* Sn2PbSSeTe in I4mm: PET-MAD-S 1.6 (machine-learned potential) cell volume per atom 29.1 Å³/atom
* barium titanium tin oxide Ba2TiSnO6 in Amm2: LDA theoretical bandgap energy 2.17 eV
* titanium nickel silicide TiNiSi2 in P4/nmm: PET-OMAD-S (machine-learned potential) elastic stiffness constant C44 115.2 GPa, ν_H 0.232, longitudinal sound velocity v_l (polycrystalline) 7.075 km/s, isotropic aggregate V_S 4.181 km/s, Debye temperature Θ_D from the average sound velocity 586.0 K
* Al4Sb3As in R-3m, at 6 GPa: LDA cell volume per atom 19.9 Å³/atom
* HfTiNbSe6 in R3: HSE06+D3(BJ) E_f -1.20 eV per atom
* In5N2As3 in R3m, at 3 GPa: r²SCAN (remark: without LO-TO splitting) highest-frequency Γ mode without LO–TO splitting 542 cm⁻¹
* intermetallic AuPt2Zn in I-4m2, -3% biaxial strain in the (001) plane: r²SCAN out-of-plane strain normal to (001) 4.686 %
* SrCaSc2P2O2 in Pm: r²SCANh (remark: doubtful: the cell and its end members may not have kept one structure) ΔH_mix relative to SrScPO (Pmc21) and CaScPO (Pmc21) 23.86 meV/atom
* CaCdBi in I4/mmm: GGA-PBEsol lowest optical-branch frequency at the BZ center (negative for an imaginary mode) 22.94 cm⁻¹
* ScTlGeBr6 in P312, on the lattice of ScTlGeCl6: r²SCAN average nearest-neighbour interatomic distance 2.684 angstrom, mean Br-site bond distance (CN = 2) 2.667 angstrom
* intermetallic MgZrIrIn in F-43m: HSE06 m_e* 0.92 m_e
* RbNaCa2AsSb in P4mm: r²SCAN hole effective mass (harmonic mean over directions) 1.152 m_e
* intermetallic Ti3Os in Immm: r²SCAN (remark: without LO-TO splitting) highest-frequency Γ mode without LO–TO splitting 285 cm⁻¹
* Ba2V2Se2OF2 in I4/mmm: BEEF-vdW (remark: not the ground state) theoretical bandgap energy 0.00 eV
* intermetallic NbW2Mo9 in Immm, +1.5% biaxial strain in the (010) plane, other dimensions held: PET-OMat-S (machine-learned potential) strain energy per atom 12.27 meV/atom, mean in-plane stress σ_∥ (positive = tensile) 7.874 GPa
* InAl5As4Sb2 in P3m1: HSE06 theoretical bandgap energy 0.25 eV
* intermetallic DyAu3Ga2 in P6/mmm: GGA-PBEsol net magnetic moment μ 0.77 Bohr magnetons per atom
* Sn3Ge3Pb4 in R3m: PET-OMat-S (machine-learned potential) G_VRH 10.60 GPa, Young's modulus (Voigt–Reuss–Hill average) 28.78 GPa, elastic stiffness constant C11 47.90 GPa, elastic stiffness constant C12 23.24 GPa, elastic stiffness constant C13 27.52 GPa, elastic stiffness constant C33 51.95 GPa
* intermetallic MnPd2In in Fm-3m, at 2.5 GPa: HSE06 net magnetic moment μ 1.16 Bohr magnetons per atom
* dipotassium diselenide in P-6m2: GGA-PBEsol cell volume per atom 33.2 Å³/atom
* intermetallic LaNi2Sn in R-3m: SevenNet-l3i5 (machine-learned potential) G_VRH 28.57 GPa, Young's modulus (Voigt–Reuss–Hill average) 77.24 GPa, elastic stiffness constant C11 141.1 GPa, elastic stiffness constant C12 76.97 GPa, elastic stiffness constant C13 56.58 GPa, elastic stiffness constant C33 125.0 GPa
* TaFePtPd in I-4m2, -1% biaxial strain in the (001) plane: GGA-PBEsol lowest optical-branch frequency at the BZ center (negative for an imaginary mode) 119.5 cm⁻¹
* BaN3Cl in P21/m: HSE06+BSE binding energy of the lowest Q = 0 exciton 2.501 eV, refractive index at 589 nm including excitonic effects 1.926
* Sn4S3Se3Te2 in P3m1: HISS theoretical bandgap energy 0.00 eV
* rubidium lanthanum indium chloride RbLaIn2Cl6 in R3, -0.8% biaxial strain in the (10-10) plane: HSE06 theoretical bandgap energy 4.41 eV
* TaN2F4 in P-1: HSE12s electronic density of states near the Fermi level (within about 0.2 eV) 0.684 states/eV per atom
* beryllium palladium oxide Be2PdO4 in Cmmm: r²SCAN density 5.288 g/cm^3, average nearest-neighbour interatomic distance 1.941 angstrom, unit cell dimension a 5.342 angstrom, b lattice parameter 7.914 angstrom, lattice constant c 2.799 angstrom, mean Be-site bond distance (CN = 6) 1.949 angstrom
* Sr3VPO8 in R3m, at 10 GPa: PBE0 theoretical bandgap energy 6.60 eV
* intermetallic HfTaNb in Imma: MS1 cell volume per atom 19.4 Å³/atom
* TiMoSiC3 in P3m1: r²SCAN E_f -0.03 eV per atom
* Al4Se3S3 in Cm, +1% uniaxial strain along [001], other dimensions held: rVV10 (remark: without LO-TO splitting) highest-frequency Γ mode without LO–TO splitting 479 cm⁻¹
* Ba5Te3SSe in Cm: HSE06 theoretical E_g^dir 2.716 eV